Simulation summary

HSEsol gives MgZn$_2$S$_3$ (R3m) a calculated VBM–CBM gap of 3.52 eV.

DFT (LDA) gives ordered Sn$_{0.25}$Si$_{0.25}$Ge$_{0.5}$ (11$\bar{2}$0) (R3m) (H-terminated 4.2 Å slab) a calculated VBM–CBM gap of 1.78 eV.

DFT (r2SCAN) predicts that a sheet of MnP2SnS6 has a calculated VBM–CBM gap of 1.48 eV.

DFT-PBE predicts that Sn$_2$GeSi$_3$N$_8$ (Pm) has a calculated VBM–CBM gap of 1.82 eV.

HSE06+D3(BJ) predicts that InGaSbAs (Pm) (remark: doubtful: the step to a band edge, which was taken from another method's bands, may not hold here) has a calculated VBM–CBM gap of 0.00 eV.

vdW-DF-cx predicts that Na$_2$Au (101) (I4/mcm) (film 6.5 angstroms in thickness) has a calculated VBM–CBM gap of 0.00 eV.

HSEsol predicts that the (11-20) surface of PbSnS2 (R-3m) (8.4 Å film) has a calculated VBM–CBM gap of 1.66 eV. In the lab, bulk PbSnS2 (Pnma) shows an optical gap of 1.05 eV.

hybrid DFT (HSE06) gives a 2D sheet of HfSnTe2Se2 a calculated VBM–CBM gap of 0.00 eV.

WC gives NiAs-type PtSn (10$\bar{1}$0) (P6$_3$/mmc) (film 10.7 angstroms in thickness) a calculated VBM–CBM gap of 0.00 eV. Experiment gives bulk PtSn (B8_1, P63/mmc) a band gap of 0 eV (a metal, no gap).

DFT-PBE gives WRh$_3$ (0001) (P6$_3$/mmc) (film 6.6 angstroms in thickness) a calculated VBM–CBM gap of 0.00 eV.

HSE06@PBE predicts that Cs2CdSeSO6 (R3m) has a calculated VBM–CBM gap of 4.87 eV.

HSE06@PBE gives a 2D sheet of WMoSe$_2$Te$_2$ (Cm) (2-layer) a calculated VBM–CBM gap of 1.52 eV.

GLLB-SC predicts that the (10-10) surface of wurtzite AlP (P63mc) (13.3 Å film) has a calculated VBM–CBM gap of 3.12 eV. Experiment gives bulk AlP (F-43m) a band gap of 2.45 eV (300 K, indirect).

DFT-PBEsol gives a (11$\bar{2}$0)-oriented film of ordered InP$_{0.5}$Sb$_{0.5}$ (thickness t ≈ 8 Å (ordered-cell indices), N substitution at the outermost P sites) a calculated VBM–CBM gap of 0.00 eV.

PW91 predicts that ordered Ge$_{0.25}$Si$_{0.75}$ (11$\bar{2}$0) (R3m) (H-terminated 3.9 Å slab) has a calculated VBM–CBM gap of 2.14 eV.

hybrid DFT (HSE06) gives a 2D sheet of Bi$_4$Sb$_2$STe$_8$ (C2/m) (1 monolayer) a calculated VBM–CBM gap of 1.14 eV.

HSE06@PBE gives ordered InSe$_{0.25}$S$_{0.75}$ (Pm) a calculated VBM–CBM gap of 1.94 eV.

HSE06@PBE gives In$_2$GaAlP$_4$ (P3m1) a calculated VBM–CBM gap of 1.39 eV. Experiment gives Al0.25Ga0.25In0.5P (alloy, F-43m) a band gap of 2.25 eV (disordered alloy, at direct-indirect crossover composition).

DFT-PBEsol predicts that the (010) surface of In2GaSb3 (Imm2) (20.3 Å film) has a calculated VBM–CBM gap of 0.18 eV.

LAK predicts that WMoTe$_3$S (P3m1) has a calculated VBM–CBM gap of 0.51 eV.

HSEsol predicts that ZrPtSe$_4$ (P2/m) has a calculated VBM–CBM gap of 0.32 eV.

HSE06@PBE predicts that Li$_2$ZrN$_2$ (10$\bar{1}$1) (P$\bar{3}$m1) (film 10.0 angstroms in thickness) has a calculated VBM–CBM gap of 2.43 eV.

HSE06@PBE gives CuPt-ordered In$_{0.5}$Ga$_{0.5}$P (11$\bar{2}$0) (film 4.0 angstroms in thickness) a calculated VBM–CBM gap of 2.53 eV. Experimentally, bulk In0.5Ga0.5P (CuPt-ordered, R3m) has a band gap of 1.8 eV (298 K, approximate, spontaneously ordered sample).

hybrid DFT (HSE06) gives Sc$_3$InGa$_2$N$_6$ (Cm) a calculated VBM–CBM gap of 2.45 eV.